Simulation summary

Task: estimate the HSE06 result for Mg4HfW2O12 (R-3).
Answer: computed lowest direct bandgap 4.66 eV and computed fundamental gap including spin–orbit effects 4.53 eV

Task: estimate the a fit to the RPA's screening (on r2SCAN's bands) result for Sr2ZrTi(BO3)4 (R-3).
Answer: reciprocal screening length 1.40 Å⁻¹